Q: What does WC give for Ti$_{5}$Ru$_{4}$Al in P4/mmm, no. 123?
A: The density of states within about 0.2 eV of the Fermi level is 0.525 states/eV per atom.

Task: estimate the r2SCAN result for Cu$_{5}$Si in C2/m, no. 12.
Answer: lattice constant a 8.006 Å, lattice constant b 3.663 Å, lattice constant c 5.032 Å, density 8.264 g/cm³, mean distance to the nearest neighbour 2.484 Å and β of the conventional cell 109.7 °
In experiments on Cu5Si (cubic, P4332), the density is 7.9 g/cm³.

Q: What does r2SCAN give for MgAlAsSe in R3m, no. 160?
A: The bulk modulus is 61 GPa.

Task: estimate the PBEsol result for SmBi$_{2}$O$_{4}$Cl in P4/mmm, no. 123.
Answer: density of states within about 0.2 eV of the Fermi level 0.744 states/eV per atom, spin polarisation near the Fermi level 99.47 % and largest spin moment on one atom 4.965 μB

Q: What does PBEsol+DMFT give for ScBi$_{3}$Ru$_{2}$O$_{9}$ in C2/m, no. 12 (pressure: 15 GPa)?
A: The largest lasting moment of a d shell in the paramagnet is 0.586 μB, the largest instantaneous moment of a d shell is 1.408 μB and the mass enhancement of the quasiparticles is 1.923.

Task: estimate the PBEsol result for Hf3Cr2In3 in Immm (remark: not the ground state).
Answer: lowest optical phonon at the zone centre (negative if imaginary) 86.65 cm⁻¹

Q: What does r2SCAN give for La$_{3}$Ru$_{2}$NiSn$_{3}$ in P$\bar{6}$2m, no. 189?
A: The density of states within about 0.2 eV of the Fermi level is 0.602 states/eV per atom.

Q: What does PBEsol+U give for BaLuMn$_{2}$O$_{6}$ in P4/mmm, no. 123?
A: The density of states within about 0.2 eV of the Fermi level is 0.163 states/eV per atom, the spin polarisation near the Fermi level is 42.90 % and the largest spin moment on one atom is 2.692 μB.

Q: What does PBEsol give for Zr$_{6}$AlGaP in P$\bar{6}$, no. 174?
A: The calculated band gap is 0.00 eV.

Q: What does MACE-MPA-0 (machine-learned potential) give for NaBiZr$_{2}$O$_{6}$ in C2/m, no. 12?
A: The volume is 17.8 Å³/atom.

Q: What does rVV10+SOC give for CsOsBr$_{6}$ in R$\bar{3}$m, no. 166 (pressure: 1 GPa)?
A: The largest spin moment on one atom is 1.670 μB and the largest orbital moment on one atom, in size is 0.012 μB.

Task: estimate the HSE06 result for Pt7In in Fm-3m.
Answer: formation energy -0.26 eV/atom

Q: What does PET-OMAD-S (machine-learned potential) give for ordered Ga$_{0.375}$Al$_{0.625}$P$_{0.125}$As$_{0.875}$ in Pm, no. 6 (ε_[001] = +0.8%, uniaxial)?
A: The volume is 22.6 Å³/atom.

Q: What does PET-OMat-S (machine-learned potential) give for Ti$_{4}$TaCrGe$_{4}$ in P3m1, no. 156 (remark: without LO-TO splitting)?
A: The highest zone-center phonon is 309 cm-1.

Task: estimate the PBEsol result for B$_{2}$PAs in P3m1, no. 156 (-2.4% equibiaxial strain in (0001)).
Answer: static dielectric constant 9.7

Q: What does PBEsol+DMFT give for Fe$_{4}$Co$_{2}$PdNi in Amm2, no. 38?
A: The largest lasting moment of a d shell in the paramagnet is 2.283 μB and the largest instantaneous moment of a d shell is 2.615 μB.

Task: estimate the r2SCAN result for Hf$_{3}$Ta$_{2}$RuN$_{6}$ in P3m1, no. 156.
Answer: volume 11.2 Å³/atom

Task: estimate the PBEsol result for Fe$_{3}$CoAl$_{4}$ in P4/mmm, no. 123 (pressure: 8 GPa).
Answer: change in volume -3.770 %

Q: What does LAK give for Al2Au2Sn in P3m1?
A: The density of states within about 0.2 eV of the Fermi level is 0.355 states/eV per atom.

Task: estimate the r2SCAN result for HfN in P-62m (-1.5% biaxial strain in the (0001) plane).
Answer: energy relative to the unstrained cell 9.569 meV/atom and mean in-plane stress, positive in tension -8.054 GPa

Task: estimate the PBEsol+DMFT result for Ti$_{2}$NbMoSe$_{8}$ in Cm, no. 8 (+1% equibiaxial strain in (100)).
Answer: largest lasting moment of a d shell in the paramagnet 0.450 μB, largest instantaneous moment of a d shell 1.845 μB and mass enhancement of the quasiparticles 1.252

Task: estimate the PBEsol+DMFT result for Y$_{3}$Co$_{2}$Sn$_{3}$ in C2/m, no. 12.
Answer: largest lasting moment of a d shell in the paramagnet 0.156 μB, largest instantaneous moment of a d shell 1.389 μB and mass enhancement of the quasiparticles 1.183

Q: What does MACE-MPA-0 (machine-learned potential) give for NaGaSi in P4/nmm, no. 129?
A: The elastic constant C44 is 16.75 GPa, the Poisson's ratio (Hill average) is 0.260, the longitudinal speed of sound in a polycrystal is 4.079 km/s, the transverse speed of sound in a polycrystal is 2.322 km/s and the elastic Debye temperature is 278.9 K.

Task: estimate the HSE06 result for Al$_{4}$CO$_{4}$ in Cmc2$_{1}$, no. 36.
Answer: calculated smallest direct gap 5.333 eV and median energy of the optical transitions 10.90 eV